Simulation summary

amorphous SiO2 with 4.1×10¹⁴ OH/cm², reaction O-H* + O-Mn(iPr-amd)* → (O)2Mn* + HiPr-amd (later ligand exchange; following O-H* + Mn(iPr-amd)2 → O-Mn(iPr-amd)* + HiPr-amd; the grafted Mn is bonded to one O and one OH of the surface; iPr-amd = N,N'-diisopropylacetamidinato), 1.45 nm² cell by r2SCAN+rVV10 (remark: one patch of a glass that a learned potential made) → H-N distance at the transition state (a bond that the reaction forms) 1.42 Å, O-H distance at the transition state (a bond that the reaction breaks) 1.12 Å, Mn-N distance at the transition state (a bond that the reaction breaks, shorter of two) 2.04 Å, Mn-N distance at the transition state (a bond that the reaction breaks, longer of two) 2.27 Å, lower bound on the transition state's imaginary frequency 562 cm-1